Simulation summary

Compound  Space group  Case  Theory  Remark  Result
Cs3B12H12Cl (10-11) surface  R-3m  terminated by a half-occupied layer of Cs2Cl over H  r2SCAN meta-GGA  -  mean E_surf 0.20 J/m^2; directionally averaged mean tensile surface stress f 0.0 N/m
ordered MgSe0.8S0.2  Immm  nitrogen substituting for sulfur, optimal growth conditions for forming the defect  r2SCAN with HSE06 band edges  further charges may be stable  energy of defect formation with the Fermi level at the gap centre 1.13 eV
TiSe  Pnma  -  r2SCAN meta-GGA  -  calculated band gap 0.00 eV
HgMg2S3  Fdd2  sulfur monovacancy, at (0.01, 0.08, 0.88) on the 16b Wyckoff position  DD-RSH-CAM  -  (2+/0) defect level above the top of the valence band 2.03 eV; (2+/0) defect level below the bottom of the conduction band 1.46 eV; (0/2-) defect level above the top of the valence band 3.24 eV; (0/2-) defect level below the bottom of the conduction band 0.24 eV